- AlSb, substitutional C impurity at the Al site: DD-RSH-CAM distance from the C atom to its nearest neighbour, Sb (charge +1) 2.32 Å, displacement of the C atom from the lattice site (charge +1) 0.03 Å